| Formula | Space group | Method | Poisson's ratio (Voigt–Reuss–Hill average) | Speed of sound (longitudinal, polycrystalline) [km/s] | Transverse sound velocity vt of the polycrystalline aggregate [km/s] | Debye temperature ΘD from the average sound velocity [K] |
|---|---|---|---|---|---|---|
| Ti3InB | Pm-3m | HSE06 | 0.191 | 7.145 | 4.416 | 576.9 |